DFT results

formula & symmetry & measured & functional & remark & bulk/shear modulus ratio & longitudinal speed of sound [km s⁻¹] & transverse acoustic velocity [km s⁻¹] & mean acoustic wave velocity [km s⁻¹] & Θ$_{D}$ [K] & κ$_{ph}$,min [W/(m K)] \\
\hline
YbSmSe$_{3}$ & #63 & - & r2SCAN+rVV10 & - & 2.57 & 3.75 & 1.89 & 2.12 & 214 & 0.48 \\
PtPdSr$_{2}$O$_{6}$ & #148 & - & r2SCAN & - & 2.83 & 5.60 & 2.75 & 3.08 & 396 & 1.2 \\
AlZnLa & #62 & - & r2SCAN & metallic, and in good metals electrons carry most of the heat & 1.33 & 4.45 & 2.73 & 3.01 & 315 & 0.68 \\
Ga$_{4}$AuIrY$_{2}$ & #38 & - & r2SCAN & metallic, and in good metals electrons carry most of the heat & 1.98 & 4.44 & 2.44 & 2.72 & 306 & 0.74 \\
TiVO4 & C2/m & - & r2SCAN+U & - & 2.82 & 8.25 & 4.05 & 4.54 & 595 & 1.8 \\
Zn$_{4}$RuY$_{2}$ & #129 & - & r2SCAN & metallic, and in good metals electrons carry most of the heat & 1.82 & 4.90 & 2.76 & 3.07 & 349 & 0.84 \\
GaNi$_{4}$Fe & #12 & - & r2SCAN & metallic, and in good metals electrons carry most of the heat & 2.63 & 5.72 & 2.87 & 3.22 & 429 & 1.3 \\
Ta3Ru4Al & P4/mmm & - & r2SCAN & metallic, and in good metals electrons carry most of the heat & 2.30 & 5.47 & 2.87 & 3.21 & 386 & 1.0 \\
PtAu2Sn6 & P-31m & - & r2SCAN & metallic, and in good metals electrons carry most of the heat & 3.41 & 3.40 & 1.56 & 1.76 & 178 & 0.42 \\
AlSc$_{2}$Ge$_{2}$ & #71 & - & r2SCAN & metallic, and in good metals electrons carry most of the heat & 1.62 & 6.05 & 3.52 & 3.90 & 440 & 1.0 \\
anorpiment (As$_{2}$S$_{3}$) & - & As2S3 (amorphous): longitudinal speed of sound = 2.6 km/s (298 K), transverse speed of sound = 1.49 km/s (290 K), Debye temperature = 450 K (calorimetric, glass, from Cp-T curves up to Tg, ±50 K, heat capacity curves) & r2SCAN+rVV10 & - & 2.77 & 2.83 & 1.40 & 1.57 & 160 & 0.37 \\
SnNbTi$_{6}$ & #38 & - & r2SCAN & metallic, and in good metals electrons carry most of the heat & 2.64 & 5.42 & 2.72 & 3.05 & 348 & 0.89 \\